DFT results

At the HISS level, a film, in (110) orientation, of Zr3NbPd2 (thickness ≈ 10 Å, indexed as {110} in the underlying cubic cell, Cu substituted for the outermost Pd) shows an E_vac − EF of 4.05 eV.